Calculated properties

With rVV10, we obtain for Ga₈BiSe₇ [P3̄m1] (middle impurity pair) (remark: doubtful: the cell, or its vacuum, may be too small for this result) an interaction energy of the pair (negative for attraction) of -0.138 eV.
With r²SCAN, we obtain for HfPb₅O₈ [Cccm] (two dopants in close proximity) an interaction energy of the pair (negative for attraction) of -0.412 eV.
Calculations on Ti₇FeIn₄N₄ [P6̄m2] (large pair separation) with PET-OMat-S (machine-learned potential) yield an interaction energy of the pair (negative for attraction) of 0.009 eV.
Calculations on Be₈PO₇ [Cc] (middle impurity pair) with PBEsol+SOC (remark: doubtful: it includes the strain energy of another functional's geometry) yield an interaction energy of the pair (negative for attraction) of -1.251 eV.
Calculations on Ga₂Al₉InP₆Sb₆ [Pm] (large pair separation) with CHGNet 0.3.0 (machine-learned potential) yield an interaction energy of the pair (negative for attraction) of 0.007 eV.
Calculations on Mn₇FeAl₈ [Cmmm] (middle impurity pair) with SOGGA11 (remark: doubtful: it includes the strain energy of another functional's geometry) yield an interaction energy of the pair (negative for attraction) of 0.126 eV.
With r²SCAN, we obtain for Cd₆Hg₂PS₇ [Cmm2] (middle impurity pair) an interaction energy of the pair (negative for attraction) of 0.007 eV.
With r2SCAN+SOC, we obtain for Sc₂PdPt₈Bi [I4/mmm] (large pair separation) (remark: doubtful: it includes the strain energy of another functional's geometry) an interaction energy of the pair (negative for attraction) of -0.025 eV.
With GGA-PBEsol, we obtain for Cs₄LiNi₅S₈ [P1] (middle impurity pair) an interaction energy of the pair (negative for attraction) of 0.003 eV.
Calculations on In₄Al₇GeAs₁₀Sb₂ [Cm] (large pair separation) with r2SCAN+D3(BJ)-ATM (remark: doubtful: it includes the strain energy of another functional's geometry) yield an interaction energy of the pair (negative for attraction) of -0.089 eV.
With r²SCAN, we obtain for SrMo₆PS₇ [P1] (middle impurity pair) (remark: doubtful: the cell, or its vacuum, may be too small for this result) an interaction energy of the pair (negative for attraction) of -0.638 eV.
With PET-OMAD-S (machine-learned potential), we obtain for Sn₆GaGe₈C₃ [P1] (large pair separation) an interaction energy of the pair (negative for attraction) of -0.005 eV.
Calculations on Pd₇SiAl₈ [Cmmm] (middle impurity pair) with r2SCAN+SOC (remark: doubtful: it includes the strain energy of another functional's geometry) yield an interaction energy of the pair (negative for attraction) of 0.546 eV.
Calculations on Ca₂Sc₂AlZn₇ [P2₁] (middle impurity pair) with r²SCAN (remark: doubtful) yield an interaction energy of the pair (negative for attraction) of -0.009 eV.
Calculations on Y₃Ag₃Al₇Ge [P1̄] (middle impurity pair) with HSE (remark: doubtful: it includes the strain energy of another functional's geometry) yield an interaction energy of the pair (negative for attraction) of -0.064 eV.
Calculations on MnHg7S8 [Fmm2] (close pair) with MACE-MPA-0+D3(BJ) (machine-learned potential) yield an interaction energy of the pair (negative for attraction) of 0.055 eV.